Q: What does r²SCAN give for Np2SbAs (R-3m)?
A: The largest atomic moment is 3.72 μB, the magnetisation is 0.79 T, the size of the spin polarisation at Fermi level is 28 % and the lead of parallel spins over the best other order is 32 meV per magnetic atom.

Q: What does r²SCAN give for N2 Ti1 V1 (No. 166)?
A: The largest atomic moment is 1.40 μB, the magnetisation is 0.00 T, the size of the spin polarisation at Fermi level is 0.0 % and the lead of parallel spins over the best other order is -197 meV per magnetic atom.

Q: What does r²SCAN give for Np1 Rh2 Si2 (No. 139)?
A: The largest atomic moment is 3.63 μB, the magnetisation is 0.00 T, the size of the spin polarisation at Fermi level is 0.0 % and the lead of parallel spins over the best other order is -8 meV per magnetic atom.

Q: What does r²SCAN give for Cd1 Dy5 Pd2 (No. 140) (remark: 4f moments left out; the magnetic order is undecided)?
A: The largest atomic moment is 0.04 μB, the magnetisation is 0.03 T, the size of the spin polarisation at Fermi level is 3 % and the lead of parallel spins over the best other order is 4 meV per magnetic atom.

Task: estimate the r²SCAN result for Co1 Fe1 Ge2 Y1 (No. 119).
Answer: largest atomic moment 2.58 μB, magnetisation 0.00 T, size of the spin polarisation at Fermi level 0.0 % and lead of parallel spins over the best other order -5 meV per magnetic atom

Q: What does r²SCAN give for Co1 Fe1 P4 (No. 10) (remark: the magnetic order is undecided)?
A: The largest atomic moment is 0.58 μB, the magnetisation is 0.15 T, the size of the spin polarisation at Fermi level is 81 % and the lead of parallel spins over the best other order is 0.0 meV per magnetic atom.

Task: estimate the r²SCAN result for Co1 Fe1 Si2 (No. 4).
Answer: largest atomic moment 0.74 μB, magnetisation 0.28 T, size of the spin polarisation at Fermi level 43 % and lead of parallel spins over the best other order 24 meV per magnetic atom

Q: What does r²SCAN give for Ba2 In1 Pd2 (No. 71) (remark: the magnetic order is undecided)?
A: The largest atomic moment is 0.04 μB, the magnetisation is 0.03 T and the size of the spin polarisation at Fermi level is 31 %.